DFT results

Compound, Space group, Method, Remark, Result
strontium copper phosphide (SrCu₆P₂), P4/mmm, r²SCAN, -, B0 83 GPa
barium neodymium cobalt sulfide (BaNd₂CoS₅), I4/mcm, HSE, 4f levels left out, computed min. direct gap 2.26 eV
cesium silver hafnium sulfide (CsAg₃HfS₄), P-43m, r2SCAN+rVV10, -, cell volume per atom 29 Å3/atom
Ca1 O6 P1 V1, P2₁/c, r²SCAN, -, B0 91 GPa
rubidium bismuth bromide (RbBiBr₄), C2/c, r2SCAN shifted to the HSE06 gap + SOC, -, direct absorption edge (α = 1 μm⁻¹) 3.05 eV; computed E_onset − Eg 0.06 eV; direct absorption edge (α = 10 μm⁻¹) 3.07 eV; optical absorption coefficient for vertical transitions at a wavelength of 589 nm 0.00 per μm; theoretical maximum power conversion efficiency of a 0.5 μm thick solar cell from direct absorption 4.0 %
intermetallic CaAu₂Bi, Amm2, r²SCAN, -, hyperbolic bandwidth 0.00 eV; avg. Im ε_inter for λ from 800 to 2500 nm 37
cesium sodium chromium sulfide (CsNa₂CrS₄), I-42m, r2SCAN+rVV10, -, splitting between the top valence band and the next same-spin band 0.75 eV
intermetallic MgPd₅In₂, I4/mmm, r²SCAN, -, volume-normalized absorption cross section of a small nanosphere in water (400–700 nm) 27 μm²/μm³; volume-normalized absorption cross section of a small nanosphere in water (700–1350 nm) 4.7 μm²/μm³
intermetallic CaNi₆Zn₆, Immm, r²SCAN, -, nickel 3d occupation number per atom 9.0; barycentre of the filled part of the Ni 3d band referenced to the Fermi energy -1.69 eV; zinc 3d occupation number per atom 10; barycentre of the filled part of the Zn 3d band referenced to the Fermi energy -7.37 eV
intermetallic Ti₆ZnGa, P4/mmm, r²SCAN, -, B0 111 GPa
intermetallic MgPt₉Ga₂, P4/mmm, r²SCAN, -, real permittivity ε′ at 633 nm 12; ε2 at 633 nm 34
intermetallic TaMnPt₆, P4/mmm, r²SCAN, -, NN Pt–Pt separation 2.76 Å; dNN(Ta–Pt) 2.76 Å; dNN(Mn–Pt) 2.80 Å
hafnium nickel arsenide (Hf₂NiAs₂), P6₃/mmc, r²SCAN, -, Hf 5d contribution to N(EF) in states per eV per Hf atom 0.23; Ni 3d contribution to N(EF) in states per eV per Ni atom 0.057; As 4s contribution to N(EF) in states per eV per As atom 0.006; As 4p contribution to N(EF) in states per eV per As atom 0.026
sodium uranium oxide (Na₃U₄O₁₂), R-3, HSE, -, computed band-gap energy 2.9 eV
C12H6O3, C2/c, r2SCAN+rVV10, -, average Bader volume per C atom 9.9 Å3; average Bader volume per H atom 6.2 Å3; average Bader volume per O atom 14.5 Å3
C12H10CdCl2N6S2, P2/c, r2SCAN+rVV10, -, electron effective mass 2.90 m_e